We ran r2SCAN on HSE06 geometries on the C-Ga pair (C_O–Ga_Si) in low quartz (SiO2) (charge -1, spin 1, about C1 symmetry, nucleus: O with 2 Si at 1.61 to 1.62 Å, 3.1 Å from the atom with the most spin) and found that its ¹⁷O quadrupolar coupling constant CQ is -5.32 MHz and its Voronoi spin population of the atom is 0.021 electrons.